Calculated properties

r²SCAN predicts that Ni at the Σ5 (210)[001] symmetric tilt grain boundary in bcc Mo (substituting for Mo 2.4 Å from the boundary plane, one solute atom per 0.89 nm²) (remark: this method missed its lab check) has a segregation energy ΔE$_{seg}$ from a bulk Mo substitutional site (negative if bound) of -0.81 eV.
r²SCAN predicts that P at the coincidence boundary between Mo (001) and TiN (001) (most open Mo site, solute density 1/0.79 nm⁻², coincidence cell 8:9, twist 45°, ε(TiN) = -0.7%, -0.7%) (remark: not checked against measurements; an idealized interface, with no sites tried inside the TiN) has a segregation energy ΔE$_{seg}$ from a bulk Mo substitutional site (negative if bound) of -0.01 eV.